1. Bi3InS2Te4 (R3m, #160): PET-OMat-S+D3(BJ) (machine-learned potential) lowest zone-center optical phonon frequency (negative if imaginary) 20.67 1/cm
2. ordered LuIn0.5Ga0.5CO (P3m1, #156): r²SCAN Debye temperature from elastic wave velocities 432.8 K
3. CaPt2GaPb (P4/nmm, #129), (001) in-plane biaxial strain of -1.6%: v2-sregTM electronic DOS in a window of about ±0.2 eV centered on the Fermi energy 0.474 states/eV per atom
4. YAl (Cmcm, #63): AM05 (remark: doubtful: it includes the strain energy of another functional's geometry) ΔEf -0.40 eV/atom